{"formula": "W3SiO8", "sg": "C222", "xc": "DFT-PBEsol", "ΔEf [eV atom⁻¹]": -2.0}
{"formula": "TaAu5", "sg": "P-62m", "xc": "vdW-DF3-opt2", "remark": "doubtful: it includes the strain energy of another functional's geometry", "ΔEf [eV atom⁻¹]": 0.0}
{"formula": "NbIr2Rh", "sg": "P4/mmm", "xc": "DFT (LDA)", "remark": "doubtful: it includes the strain energy of another functional's geometry", "ΔEf [eV atom⁻¹]": -0.6}
{"formula": "PdAuBi4", "sg": "P21/c", "xc": "PET-OMat-S (machine-learned potential)", "ΔEf [eV atom⁻¹]": -0.1}
{"formula": "Hf2FeCu", "sg": "Fm-3m", "xc": "DFT-PBEsol", "ΔEf [eV atom⁻¹]": -0.2}
{"formula": "LaRhGa", "sg": "P4/nmm", "xc": "DFT-PBEsol", "ΔEf [eV atom⁻¹]": -0.8}
{"formula": "digallium pentatelluride", "sg": "Cmc21", "xc": "DFT (LDA)", "remark": "doubtful: it includes the strain energy of another functional's geometry", "ΔEf [eV atom⁻¹]": -0.2}
{"formula": "Cd6MgMnS4Se4", "sg": "P2/m", "xc": "PET-OMat-S (machine-learned potential)", "ΔEf [eV atom⁻¹]": -0.6}
{"formula": "IrBi2", "sg": "C2/m", "xc": "hybrid DFT (HSE06)", "remark": "doubtful: it includes the strain energy of another functional's geometry", "ΔEf [eV atom⁻¹]": -0.1}
{"formula": "Hf5TaC2", "sg": "P3m1", "xc": "DFT (r2SCAN)", "ΔEf [eV atom⁻¹]": -0.5}
{"formula": "AgAu3Hg4Se4", "sg": "P-1", "xc": "DFT (r2SCAN)", "remark": "doubtful: it relaxed to a cell whose proportions differ from the given one's by over 8%", "ΔEf [eV atom⁻¹]": -0.1}
{"formula": "Zr3MoC2N2", "sg": "Cm", "xc": "TM", "remark": "doubtful: it includes the strain energy of another functional's geometry", "ΔEf [eV atom⁻¹]": -1.1}
{"formula": "Ir2PdGa3", "sg": "P4/mmm", "xc": "WC", "remark": "doubtful: it includes the strain energy of another functional's geometry", "ΔEf [eV atom⁻¹]": -0.5}
{"formula": "Sr4Li4CuAg3O8", "sg": "Pm", "xc": "hybrid DFT (HSE06)", "ΔEf [eV atom⁻¹]": -1.6}
{"formula": "Ti3NbAl12", "sg": "Im-3m", "xc": "SCAN", "remark": "doubtful: it includes the strain energy of another functional's geometry", "ΔEf [eV atom⁻¹]": -0.4}
{"formula": "WPt3", "sg": "P63/mmc", "xc": "DFT (r2SCAN)", "ΔEf [eV atom⁻¹]": -0.2}